Simulation summary

## TaC (space group I4/mmm), neutral C vacancy, under -1.6% of biaxial strain in the (001) plane, 32-atom cell, C-rich
r²SCAN results
remark: doubtful: it includes the strain energy of another functional's geometry
defect formation enthalpy ΔH<sub>f</sub>: 0.69 eV

## scotlandite (O<sub>3</sub>PbS), (0 1 0) face, film thickness 10.6 Å
GGA-PBEsol results
electron affinity (EA): 3.05 eV